DFT results

Formula; Symmetry; System; Theory; Remark; Result
Cd3F2Br2Cl2; Fmmm, orthorhombic; -; GGA-PBE; -; mean bond length at the Cl site for 3-fold coordination 2.668 Å
CoCu2; Fm-3m, cubic; -; r2SCAN meta-GGA; -; calculated bandgap energy 0.00 eV
CsRbAs2O4; Pmc21, orthorhombic; -; r2SCAN meta-GGA; -; V/N 21.3 Å³/atom
TaN; P-62m, hexagonal; -; GGA-PBEsol; -; DOS near E_F (about ±0.4 eV) 0.107 states/eV per atom
BaCd2P2; P-3m1, trigonal; (11-20) surface plane, film thickness 8.9 Å; r2SCAN meta-GGA; -; "average distance from each atom to its closest neighbor 2.724 Å; film thickness t from the outermost nuclear positions 6.709 Å; minimum nearest-neighbour distance 2.581 Å"
Hf2GeSiO8; I-4; -; MACE-MPA-0 (machine-learned potential); -; "G_VRH 96.47 GPa; VRH Young's modulus 252.9 GPa; single-crystal elastic constant C11 411.2 GPa; single-crystal elastic constant C12 168.2 GPa; single-crystal elastic constant C13 140.1 GPa; single-crystal elastic constant C33 312.0 GPa"
MgCdZn2S4; Amm2; neutral S vacancy (next to 2 Mg and 2 Zn), 32-atom cell; GGA-PBEsol; -; "mean radial displacement of the defect's first coordination shell (positive outward) -0.265 Å; maximum change in position of a host atom 0.381 Å"
Co3Ni2Si10; P-1, triclinic; -; GGA-PBE; -; DOS near E_F (about ±0.4 eV) 0.224 states/eV per atom
Cd2Zn3S4Se; Cm, monoclinic; neutral zinc on the cadmium site (ZnCd) (site 2 of 2), 30-atom simulation cell, with respect to the elemental phases; PBE+D2; doubtful: it includes the strain energy of another functional's geometry; energy of formation -0.46 eV
marcasite-type NiSb2; -; (010) surface plane, film thickness 6.4 Å; GGA-PBEsol; -; DOS near E_F (about ±0.2 eV) 0.908 states/eV per atom
Mo2SSe3; C2/m; -; rVV10; doubtful: it includes the strain energy of another functional's geometry; formation energy -0.66 eV atom⁻¹
MnSe; P-3m1; -; GGA-PBE; -; max. atomic spin moment m_s 4.323 μB